Simulation summary

Task: estimate the OFR2 result for HfV3Pt4 in I4mm, no. 107.
Answer: V/N 15.2 Å³/atom

Q: What does DFT-PBEsol give for MgCd3Hg2Te6 in P3m1, no. 156 (+2.4% uniaxial strain along [1-100])?
A: The V/N is 34.4 Å³/atom.